Computed values

At the r2SCAN with HSE06 band edges level, a La atom occupying a Ca lattice site in CaGeMg$_3$N$_4$ in Cm (chemical potentials set by the host's decomposition products) shows a formation energy at the VBM for charge state +1 of -1.28 eV, a formation energy at the VBM for charge state 0 of 1.02 eV and a formation energy at the VBM for charge state -1 of 3.48 eV.

According to r2SCAN, a neutral missing Bi atom in rhombohedral BaBiO$_3$ (3a site (0, 0, 0), Bi-rich conditions) has a ΔE$_f$ of 3.69 eV.